Crystal, Space group, Functional, Refractive index, Birefringence
Rb3YCl6, #167, "HSE06, of the electrons alone, at long wavelengths", 1.506, 0.034